crystal, case, theory, Wiberg bond order of the new In–Cl bond
"intermediate of the In(OH)F(H2O)-NHIn(OH)2(H2O) + HCl reaction (InN cluster model, In–N cleavage, in water)", "3 further explicit waters, etchant at 1 mol/L, its parts already together, a path on which the metal first binds the new group; at this point: with the bond whole and a new group other than water on the metal", ωB97M-V/SMD//B3LYP-D4, 0.62